r2SCAN+rVV10 with HSE06 band edges predicts that the orthorhombic Sr2Ta2O7(010)/cubic Si(110) heterointerface, lattice match 3 has a valence offset (film less substrate) of -3.40 eV and a conduction offset (film less substrate) of -0.154 eV.
r2SCAN+rVV10 with HSE06 band edges gives the rhombohedral RbLaSe2(10-14)/rhombohedral RbNdSe2(10-14) heterointerface (remark: 4f levels left out) a valence offset (film less substrate) of -0.193 eV and a conduction offset (film less substrate) of 0.169 eV.
r2SCAN+rVV10 with HSE06 band edges predicts that the orthorhombic Rb2S5(001)/cubic ZnSe(110) heterointerface has a valence offset (film less substrate) of 0.120 eV and a conduction offset (film less substrate) of 0.535 eV.
r2SCAN+rVV10 with HSE06 band edges predicts that the tetragonal Ba2CaWO6(101)/hexagonal LiO(0001) heterointerface has a valence offset (film less substrate) of -0.124 eV and a conduction offset (film less substrate) of -0.241 eV.
r2SCAN+rVV10 with HSE06 band edges predicts that the rhombohedral AlF3(01-12)/InSe(0001) [P6_3/mmc] heterointerface has a valence offset (film less substrate) of -7.74 eV and a conduction offset (film less substrate) of 1.89 eV.
r2SCAN+rVV10 with HSE06 band edges predicts that the orthorhombic ZnSiN2(010)/cubic RbCl(100) heterointerface has a valence offset (film less substrate) of 1.17 eV and a conduction offset (film less substrate) of -0.241 eV.
r2SCAN+rVV10 with HSE06 band edges predicts that the cubic NbRuSb(110)/cubic MnS(100) heterointerface has a valence offset (film less substrate) of 0.912 eV and a conduction offset (film less substrate) of -0.914 eV.
r2SCAN+rVV10 with HSE06 band edges predicts that the monoclinic Cu2SnS3(010)/cubic AlP(110) heterointerface has a valence offset (film less substrate) of 1.02 eV and a conduction offset (film less substrate) of -0.646 eV.
r2SCAN+rVV10 with HSE06 band edges gives the monoclinic GaTe(20-1)/orthorhombic KCuO2(110) heterointerface a valence offset (film less substrate) of 0.689 eV and a conduction offset (film less substrate) of -0.603 eV.
r2SCAN+rVV10 with HSE06 band edges predicts that Pm-3m BaZrO3(110) on Fd-3m Ge(100), fit 3 has a valence offset (film less substrate) of -4.01 eV and a conduction offset (film less substrate) of -0.00216 eV.
r2SCAN+rVV10 with HSE06 band edges predicts that the rhombohedral KBiS2(10-14)/cubic ZnTe(110) heterointerface has a valence offset (film less substrate) of -0.867 eV and a conduction offset (film less substrate) of -1.21 eV.
r2SCAN+rVV10 with HSE06 band edges predicts that Pnma LaInO3(100) on I41/a BaWO4(001) has a valence offset (film less substrate) of 1.54 eV and a conduction offset (film less substrate) of -0.323 eV.